DFT results

(0001) face of alpha-quartz SiO2 bearing 9.7 fluorine atoms per square nanometer, etch step (*O)2SiF2 + HF(g) + H2O(g) → (*O)SiF3 + *OH + H2O(g) (HF breaking the Si-O back bond, with H2O as the proton's relay), supercell cross-section 1.44 nm² by RPBE//r²SCAN+rVV10 (remark: r2SCAN+rVV10 missed its lab check on barriers; a barrierless path may exist; a better way to the gas may need less; a state may be no true minimum; the saddle may be that of another motion) -> overall barrier (largest rise from any state to a later one, desorption included) 1.23 eV
outward migration of atomic boron at the silicon-terminated (021) surface of ZrSi2, axes c < a < b, 1.6 B atoms/nm², from its most stable site 2.58 to 5.16 Å deep to that up to 2.58 Å deep by RPBE on rescaled rev-vdW-DF2 geometries (remark: not checked against measurements; metastable, as a structure with a displaced host atom lies lower; the saddle leads to a state with a displaced host atom) -> overall barrier (without zero-point energy) 0.61 eV